Computed values

We ran r2SCAN-L on the neutral point defect O(i) in MnSnSb2O8 (Cmmm, #65) (24-atom cell) (remark: not the ground state) and found that its density of states within about 0.4 eV of the Fermi level is 0.146 states/eV per atom, its spin polarisation near the Fermi level is 82.05 %, its net spin moment of the cell is 9.746 μB and its largest spin moment on one atom is 4.352 μB.

When the point defect Fe(Sb) in rhombohedral Sb (1 in 32) is calculated with MN12-SX, the density of states within about 0.4 eV of the Fermi level is 0.161 states/eV per atom.

We ran GGA-PBEsol on the neutral point defect V(N) (next to 4 Hf, 1 Ti and 1 Zr) in Hf3Zr3Ti2N8 (Cm, #8) (48-atom cell) and found that its density of states within about 0.4 eV of the Fermi level is 0.372 states/eV per atom.

When the neutral point defect Zn(Sn) (9-fold site) in Co2ZnSn4 (R-3m, #166) (28-atom cell) is calculated with r²SCAN, the density of states within about 0.4 eV of the Fermi level is 0.566 states/eV per atom.